Computed values

* Hg2SnSiP4 (No. 82): r²SCAN + SOC (remark: The undoped crystal's own electrons and holes change the coefficient by 10 μV/K or more up to 10¹⁸ per cm³ at 900 K, and the second set's often at heavier doping and lower temperature too. Those values hang on the gap, and on giving electrons and holes the same relaxation time. r2SCAN usually makes a gap too narrow. HSE06 gives these bands a gap of 1.17 eV) σ/τ at zero doping and T = 600 K 0.0024 ×10¹⁸ per Ω m s, σ/τ at zero doping and T = 900 K 0.057 ×10¹⁸ per Ω m s
* Ba2CaP2 (No. 14), negative charge carriers (e⁻): HSE06 + SOC S (600 K, doping 1e+18 cm⁻³) -634 uV/K, S (600 K, doping 1e+19 cm⁻³) -436 uV/K, S (600 K, doping 1e+20 cm⁻³) -240 uV/K, S (600 K, doping 1e+21 cm⁻³) -73 uV/K
* jokokuite (MnSO4·5H2O): r²SCAN+U+rVV10 and HSE06 optical permittivity ε_opt 2.30, phonon contribution to the static permittivity 3.88, refractive index 1.52, optical anisotropy Δn 0.020, sub-gap reflectivity R 0.042, optical polarizability 13.1 Å³ per formula unit [experiment: refractive index 1.495 (at 589 nm)]
* RbVO2(SO4) (No. 19): DFT-r2SCAN (remark: signs depend on the cell's orientation) piezoelectric coefficient e14 -0.07 C/m², piezoelectric coefficient e25 -0.02 C/m², piezoelectric coefficient e36 0.01 C/m²